DFT results

La2BeO4 (Pnma) by PBE0 -> PBE0 band gap 5.94 eV
LiTi5C4O2 (P-3m1), spin-orbit: if heavy by DFT-r2SCAN -> r2SCAN resistivity of a square wire of width 8 nm at 300 K, including any spin-orbit correction 24.9 uOhm cm
Th3As2Se (Immm), spin-orbit: if heavy by the bands' velocities (r2SCAN, with PBEsol's spin-orbit correction) -> plasma frequency (r2SCAN, with any SOC correction) 5.28 eV
Sn17Ge2 (P1), no spin by DFT-r2SCAN -> calculated energy band gap 0.24 eV
AcAuO2 (R-3m) by r2SCANh -> calculated minimum direct energy gap 3.43 eV, calculated band gap with SOC 3.11 eV, calculated density 8.98 g/cm³, ΔE vs. competing phases 47 meV per atom
Mg4Pd4GeSb3 (P-43m) by r2SCAN+rVV10, for the best-conducting or the mean polarisation -> first plasmon energy Ep (best-conducting or mean polarisation) 2.35 eV
Cs3NaCuSiAs3 (P-6) by DFT-HSE06 -> calculated energy band gap 1.17 eV
BaCd2Sb2 (Pnma), temperature: 600, bands: hse06, carriers: electrons, doping: 19 by r2SCAN's bands fitted to HSE06's (with spin-orbit coupling) -> electronic band gap used (HSE06 hybrid functional, spin-orbit effects included) 0.52 eV